Simulation summary

HSE06 ΔSCF on r²SCAN+rVV10 geometries predicts that a C atom (in C2H5Ga; bonded to 2 H, C and Ga) of reacted GaEt3 (split into C2H5Ga (on N) and 2 × C2H5 (on Si)) on bare β-Si3N4 (0001) surface (adsorption density 0.67 nm⁻²) (remark: its lab check passed, but had no case like this; the surface is metastable, as it has a lower form; other products may be lower) has a core-level C 1s binding energy (from the vacuum level of the adsorbate-free surface, calibrated to one measured line) of 289.54 eV.